DFT results

| Compound | Space group | System | Method | Result |
|---|---|---|---|---|
| Pt₂Bi₃Sb | Pm | - | r²SCAN+rVV10 | net moment 0.00 μB/atom |
| Ti₃SiC₂ MAX phase | - | - | r2SCAN | London penetration depth without defects in r2SCAN, with any correction for spin-orbit coupling 54 nm; coherence length without defects in r2SCAN, with any correction for spin-orbit coupling 1204 nm; product of λ and the phonons' mean square energy in r2SCAN, with any correction for spin-orbit coupling 626 meV²; logarithmic mean energy of the phonons that couple 29.5 meV |
| NaInO₂ | R3̄m | - | phonons at Γ and the response to a field (r²SCAN) | static permittivity, as AMSET was given it 9.7; polar phonon's effective energy 64 meV |
| Nb₅W₃ | P4/mmm | (104) facet | r2SCAN | work function 4.66 eV |